RPBE ΔSCF on r2SCAN+rVV10 geometries run on pristine RuAl (110) facet, surface Ru atom (bonded to 6 Al and 4 Ru, and to C and S of the adsorbate; 0.2 Å above the adsorbate-free surface's top heavy atom) beside reacted thiophene (rearranged), θ = 1.00 nm⁻² (remark: its lab check passed, but had no case like this; other products may be lower) finished: core-level Ru 3d5/2 binding-energy shift (relative to the substrate's own line) = 0.61 eV